Within PBE+D3, an Al₃PAs₂(112̄0) slab (P3m1, No. 156) (slab thickness = 7.9 Å) is found to have an E_vac − E_CBM of 4.31 eV.
The (100) surface of In2AlSb3 (I-4m2) (9.2 Å film) was studied in HSE06@PBE, where its E_vac − E_CBM equals 3.60 eV.
a Mg₂AsCl(112̄0) slab (R3m, No. 160) (slab thickness = 4.4 Å) was studied in PBE+D3, where its E_vac − E_CBM equals 3.63 eV.
Within PBE+D3, a two-dimensional (2D) nanosheet of Sb₂Se₃ is found to have an E_vac − E_CBM of 4.73 eV.
The (110) surface of chalcopyrite CuInSe2 (I-42d) (4.1 Å film) was studied in DFT-PBEsol, where its E_vac − E_CBM equals 4.04 eV. In the lab, CuInSe2 (chalcopyrite, I-42d) shows an electron affinity of 4.58 eV (300 K).
A sheet of BiSbTe3 (R3m) (1 layer) was studied in vdW-DF-cx, where its E_vac − E_CBM equals 4.35 eV.
Within DFT-PBEsol, a neutral As-on-Se antisite (site 1 of 2) in a sheet of As2Se3 (30-atom cell) is found to have an E_vac − E_CBM of 4.80 eV.
Within rSCAN, an epsilon-In₂S₃(0001) slab (slab thickness = 8.8 Å) is found to have an E_vac − E_CBM of 5.08 eV.
The (010) surface of PbSO3 (P21/m) (5.3 Å film) was studied in DFT-PBEsol, where its E_vac − E_CBM equals 2.92 eV.
a monoclinic wolframite ScNbO₄(001) slab (slab thickness = 7.6 Å) was studied in DFT-PBE, where its E_vac − E_CBM equals 3.70 eV.
a zinc-blende SiGe(110) slab (4.0 Å slab, dangling bonds saturated with H) was studied in hybrid DFT (HSE06), where its E_vac − E_CBM equals 2.56 eV.
A two-dimensional (2D) nanosheet of Sn₃ZnO₄ (I4mm, No. 107) (number of layers: 1) was studied in PBE0@PBE (remark: doubtful), where its E_vac − E_CBM equals 2.08 eV.
an YAlO₃(112̄0) slab (R3̄c, No. 167) (slab thickness = 5.3 Å) was studied in DFT-PBE, where its E_vac − E_CBM equals 2.32 eV.
a LuNaSSe(110) slab (I4₁md, No. 109) (slab thickness = 11.9 Å) was studied in HSE06@PBE, where its E_vac − E_CBM equals 2.36 eV.
Within rSCAN, the (001) surface of SiSn (Pmma) (12.2 Å film, hydrogen-capped) is found to have an E_vac − E_CBM of 4.12 eV.
The (100) surface of Ag3Cl2Br (Immm) (4.0 Å film) was studied in DFT-PBE, where its E_vac − E_CBM equals 3.90 eV.
A two-dimensional (2D) nanosheet of Ga₂TeSe was studied in HSE06@PBE (remark: doubtful), where its E_vac − E_CBM equals 3.54 eV.
A two-dimensional (2D) nanosheet of Hf₂SSe₂Te was studied in rev-vdW-DF2 (remark: doubtful), where its E_vac − E_CBM equals 4.88 eV.
Within HSE06@PBE, a (110) thin film of InAs (thickness ≈ 11 Å, Sb substituted for the outermost As) is found to have an E_vac − E_CBM of 3.95 eV.
A two-dimensional (2D) nanosheet of Zn₂NCl (R3m, No. 160) (number of layers: 1) was studied in hybrid DFT (HSE06) (remark: doubtful), where its E_vac − E_CBM equals 3.08 eV.
Within DFT-PBE, a rutile-type SiO₂(100) slab (slab thickness = 16.9 Å) is found to have an E_vac − E_CBM of 3.96 eV. Measurements on SiO2 (amorphous) find an electron affinity of 0.9 eV (300 K, approximate).
The (11-20) surface of CdInAlO4 (R3m) (5.0 Å film) was studied in DFT-PBEsol, where its E_vac − E_CBM equals 4.69 eV.
Within HSE06@PBE, a scheelite-type AgReO₄(001) slab (slab thickness = 8.5 Å) is found to have an E_vac − E_CBM of 4.76 eV.
Within MS2, a two-dimensional (2D) nanosheet of PbSiAsSb (R3m, No. 160) (number of layers: 1) (remark: doubtful) is found to have an E_vac − E_CBM of 4.29 eV.
Within DFT-PBEsol, a ZrGeTe₄(110) slab (Cmc2₁, No. 36) (slab thickness = 7.7 Å) is found to have an E_vac − E_CBM of 4.22 eV.
an InGaSb₂(112̄0) slab (P3m1, No. 156) (slab thickness = 4.4 Å) was studied in DFT-PBE, where its E_vac − E_CBM equals 3.74 eV.
Within DFT-PBE, a two-dimensional (2D) nanosheet of WSSe (P3̄m1, No. 164) (number of layers: 1) (remark: doubtful) is found to have an E_vac − E_CBM of 3.96 eV.
The (11-20) surface of GaAl2AsSb2 (P3m1) (6.4 Å film) was studied in DFT-PBEsol, where its E_vac − E_CBM equals 4.70 eV.
Within HSEsol, a HfTiO₄(100) slab (I4̄m2, No. 119) (slab thickness = 5.8 Å) is found to have an E_vac − E_CBM of 3.54 eV.
a lonsdaleite Ge(101̄0) slab (6.9 Å slab, dangling bonds saturated with H) was studied in hybrid DFT (HSE06), where its E_vac − E_CBM equals 3.24 eV.
Within DFT-PBEsol, an orthorhombic NaO₄Cl(001) slab (slab thickness = 7.1 Å) is found to have an E_vac − E_CBM of 2.06 eV.
Within DFT-PBE, an In₂GaAlAs₄(010) slab (Cm, No. 8) (slab thickness = 8.3 Å) is found to have an E_vac − E_CBM of 3.78 eV.